Computed values

crystal; system; method; remark; segregation energy from the film's middle (negative if favorable) [eV per La]
a free-standing (111) film of 6 cation layers cut from polar orthorhombic (Pca21) HfO2; polar axis c, with 1 × (OH⁻ added on the positive face and H⁺ added on the negative face), doped with 2 La for Hf and 1 O vacancy per 45 Å² cell, dopants in the outermost cation layer at the polarization's positive face; PBEsol on r2SCAN+rVV10 geometries; the same calculation in r2SCAN+rVV10 missed its lab check; -1.390